DFT results

Task: estimate the r2SCAN+rVV10 result for the band of the O-H stretch of hydrogen-bonded OH bonded to Si (one mode per cell) at the reacting site before the step O-MoCl4* + SiH4 → O-MoHCl3* + SiH3Cl (earlier: MoCl5 binds at O-H and loses Cl as HCl) on α-cristobalite SiO2(101) with 4.9 single silanols per nm² (1.6 nm² cell).
Answer: d_avg of the bonds involved in the stretching mode 0.969 angstrom, longitudinal Cartesian force constant between the bonded atoms 45.4 eV/Å² and H···Cl hydrogen-bond length 2.28 angstrom